r²SCAN+rVV10 predicts that amorphous Hf0.54La0.24Al0.11Ti0.11O1.825 (remark: a learned potential made the glass; this method failed its lab check; its conductivities tend to be low) has an Allen-Feldman thermal conductivity at 100 K of 0.393 W/(m K), an Allen-Feldman thermal conductivity at 150 K of 0.541 W/(m K), an Allen-Feldman thermal conductivity at 200 K of 0.652 W/(m K), an Allen-Feldman thermal conductivity at 250 K of 0.733 W/(m K), an Allen-Feldman thermal conductivity at 400 K of 0.863 W/(m K) and an Allen-Feldman thermal conductivity at 500 K of 0.903 W/(m K).
r²SCAN+rVV10 predicts that amorphous Al0.54Ca0.3Si0.16OxNy (N/(N+O) = 0.38) (remark: a learned potential made the glass) has a harmonic heat capacity at 100 K of 0.249 J/g·K, a harmonic heat capacity at 150 K of 0.411 J/g·K, a harmonic heat capacity at 200 K of 0.547 J/g·K, a harmonic heat capacity at 250 K of 0.656 J/g·K, a harmonic heat capacity at 300 K of 0.743 J/g·K and a harmonic heat capacity at 400 K of 0.862 J/g·K.
r2SCAN predicts that amorphous W0.5B0.4Ir0.1 (remark: a learned potential made the glass; this method failed its lab check) has a total thermal conductivity λ at T = 100 K of 1.74 W/(m K), a total thermal conductivity λ at T = 150 K of 2.47 W/(m K), a total thermal conductivity λ at T = 200 K of 3.17 W/(m K), a total thermal conductivity λ at T = 250 K of 3.87 W/(m K), a total thermal conductivity λ at T = 400 K of 6.02 W/(m K) and a total thermal conductivity λ at T = 500 K of 7.48 W/(m K).
HSE06 gives C on Si's site in amorphous La2Si2O7 (remark: this method failed its lab check; a learned potential made the glass) a standard deviation of the (0/-1) charge transition level above the VBM across sites of 0.54 eV, a standard deviation of the (-1/-2) charge transition level above the VBM across sites of 0.43 eV and a standard deviation of the (0/-2) charge transition level above the VBM across sites of 0.42 eV.